Computed values

Calculations on AlAs with HSE06 with spin-orbit coupling where it matters, averaged at 300 K, over all directions yield an average hole effective mass (HSE06) of 0.56 m0.